DFT results

Task: estimate the LDA result for the (10-10) surface plane of yttrium platinum zinc silicide Y3PtZn3Si2 (space group P-62m) (17.6 Å slab).
Answer: density of electronic states g(E) within roughly 0.2 eV on either side of the Fermi level 0.438 states/eV per atom

Q: What does HSEsol+SOC give for L21 TaNi2Al(110) (12.6 Å slab)?
A: The density of electronic states g(E) within roughly 0.2 eV on either side of the Fermi level is 0.392 states/eV per atom.

Q: What does r²SCAN give for the (100) surface of CaPtAl (space group P4/nmm) (8.4 Å film)?
A: The density of electronic states g(E) within roughly 0.2 eV on either side of the Fermi level is 0.456 states/eV per atom.

Q: What does HSE06 give for the (100) surface of Sc5CO5 (space group C2/m) (14.2 Å film)?
A: The density of electronic states g(E) within roughly 0.2 eV on either side of the Fermi level is 0.343 states/eV per atom.

Q: What does r²SCAN give for the (010) surface plane of titanium aluminum vanadium carbide TiAlV2C4 (space group C2/m) (7.4 Å slab)?
A: The density of electronic states g(E) within roughly 0.2 eV on either side of the Fermi level is 0.374 states/eV per atom.

Task: estimate the r²SCAN result for Cs3Te2Se2 (space group P-1).
Answer: density of electronic states g(E) within roughly 0.2 eV on either side of the Fermi level 0.163 states/eV per atom

Task: estimate the HSE06 result for a (110)-cut slab of Sc-Pt-Ga-Al compound ScPtGaAl (thickness ≈ 12 Å, indices referred to the ordered cell, Ti substituted for the outermost Sc).
Answer: density of electronic states g(E) within roughly 0.2 eV on either side of the Fermi level 0.445 states/eV per atom

Q: What does PBEsol give for the (110) surface plane of Mn-Au-Al compound Mn2Au3Al (space group P4mm) (9.5 Å slab)?
A: The density of electronic states g(E) within roughly 0.2 eV on either side of the Fermi level is 0.457 states/eV per atom, the DOS spin polarization near EF is -26.18 % and the maximum local spin moment is 4.029 μB.